In8Mn4Ca in I4/mmm
functional: DFT (r2SCAN)
density of states at the Fermi energy: 0.42 per eV per atom

Zr2FeAg in P4/mmm
functional: DFT (r2SCAN)
density of states at the Fermi energy: 0.84 per eV per atom

CrCuKSe2S in P2_1/m
functional: DFT (r2SCAN)
density of states at the Fermi energy: 0.28 per eV per atom

CaRhGe in P21/c
functional: DFT (r2SCAN)
density of states at the Fermi energy: 0.32 per eV per atom